{"compound": "an isolated pair of neutral K and Ge atoms", "system": "lowest electronic state found, spin-unrestricted", "method": "scalar-relativistic CCSD(T)", "remark": "unlike r2SCAN's", "2M_S at R = 0.3 Å": 1, "2M_S at R = 0.5 Å": 1}
{"compound": "Ni segregated at the Σ9 (221)[1-10] symmetric tilt grain boundary in fcc Cu", "system": "solute concentration at the boundary of 1 atom/0.77 nm²", "method": "PBEsol", "remark": "only its sign in r2SCAN was checked against measurements", "Rice-Wang change in cleavage work per impurity atom (negative when embrittling), impurity at its minimum-energy site on either cleaved surface [eV]": 0.03}
{"compound": "bare Ru(0001) against SiOCH (modelled by methylated amorphous SiO2 with 2.8 Si-CH3 and 1.4 OH per nm²)", "system": "initial uptake of (benzene)(1,3-cyclohexadiene)ruthenium after the inhibitor aniline (100 Pa; a full layer wherever it stays), precursor pressure at the surface 10 Pa", "method": "transition-state theory on optB88-vdW//r²SCAN+rVV10 (no better than guessing on published processes)", "remark": "r2SCAN+rVV10 missed its lab check on sticking probabilities; first steps on ideal surfaces, not a film's selectivity; one patch of a glass that a learned potential made; the limits are for a further step that takes 1 s or no time; the slab may have a lower form; this approach missed its lab check on selectivity; uptake on Ru(0001) is rough; uptake on SiOCH is rough", "lower limit of log10 of the uptake-rate ratio Ru(0001)/SiOCH at 150 °C": 4.6, "lower limit of log10 of the uptake-rate ratio Ru(0001)/SiOCH at 250 °C": 3.9, "lower limit of log10 of the uptake-rate ratio Ru(0001)/SiOCH at 350 °C": 3.5, "upper limit of the common logarithm of the uptake rate on Ru(0001) divided by that on SiOCH, 150 °C": 7.3, "upper limit of the common logarithm of the uptake rate on Ru(0001) divided by that on SiOCH, 250 °C": 8.7, "upper limit of the common logarithm of the uptake rate on Ru(0001) divided by that on SiOCH, 350 °C": 9.6}
{"compound": "Si–F cleavage reaction of Si(OH)F2-F with OH⁻ in water", "system": "microsolvated by 3 extra waters, 1 mol/L etchant, associative route", "method": "ωB97M-V/SMD//B3LYP-D4", "remark": "this method missed its lab check", "Gibbs free energy of association of the separated reactants into the reactant complex at 25 °C [kJ/mol]": -50.1, "Gibbs free energy of the first transition state (Si-O bond formation and 2 H transfers) relative to the separated reactants at 25 °C [kJ/mol]": 0.0, "relative Gibbs energy of the intermediate adduct (25 °C, separated reactants taken as zero) [kJ/mol]": -77.2, "ΔG of TS2 vs. separated reactants (Si–F cleavage, 25 °C) [kJ/mol]": -40.9, "relative free energy of the product complex (PC) at 25 °C, with the sum of the isolated reactants set to zero [kJ/mol]": -60.5}
{"compound": "amorphous InGaZnO4 of low density (4.75 g/cm³)", "system": "O atom (bonded to 2 In, 1 Ga and 1 Zn at 1.92 to 2.36 Å), defect-free, quenched sample 3", "method": "HSE06 on r²SCAN geometries", "remark": "such values missed their lab check; a learned potential made the glass", "NQCC C_Q for ¹⁷O [MHz]": 3.64}
{"compound": "interstitial H in amorphous In-Zn oxide (In:Zn = 1:3)", "system": "charge +1, as a hydroxyl whose O is bonded to Zn at 1.96 Å, Zn at 2.04 Å, Zn at 2.06 Å, with the next O 1.56 Å from H", "method": "r2SCAN", "remark": "a learned potential made the glass; this method's wavenumbers just missed their lab check", "harmonic O–H stretch wavenumber [1/cm]": 2691, "r(O–H) [angstrom]": 1.018, "Bader charge of H [e]": 0.63}
{"compound": "monoclinic HfO2", "space_group": "P21/c", "system": "In on Hf's site next to a vacancy of O, charge 0, spin 1/2, on the O site with 3 Hf at a mean 2.08 Å, about C1 symmetry, nucleus: O with 3 Hf at 2.14 to 2.21 Å and 1 In at 2.19 Å, 2.19 Å from the atom with the most spin", "method": "r²SCAN on HSE06 geometries", "remark": "this charge is never the stable one", "electric quadrupole interaction constant eQV_zz/h of O-17 [MHz]": -1.41, "spin-up minus spin-down electron count in the atom's Voronoi cell [electrons]": 0.040}
{"compound": "Al-doped polar orthorhombic ZrO2 (Pca2₁) with Al on 6.25% of cation sites and charge-compensating vacancies on 1.56% of O sites", "system": "(001) film, -2% biaxial strain, Zr30Al2O63 SQS cell, homogeneous polarization switching via Pbcm with O crossing the cation planes", "method": "LDA", "remark": "the same calculation in r2SCAN+rVV10 missed its lab check; real films switch at far lower fields", "homogeneous-switching coercive field from the path's steepest slope, forward [MV/cm]": 16.1, "intrinsic coercive field from the maximum slope of the switching path, backward [MV/cm]": 12.5}